Simulation summary

Calculations on a neutral carbon vacancy (VC) (site 2 of 3) in Zr$_6$C$_5$O (C2/m) (36-atom supercell, referenced to the pure elements) with HSE06 (remark: doubtful: it includes the strain energy of another functional's geometry) yield a formation energy E$_f$ of 1.7 eV.
With PBEsol, we obtain for a neutral carbon vacancy (VC) (next to 6 Ti) in AlNbTiC (P$\bar{3}$m1) (32-atom supercell, referenced to the pure elements) a formation energy E$_f$ of 3.1 eV.